Simulation summary

* GaTe$_4$V in #10: PBE calculated band gap 0.00 eV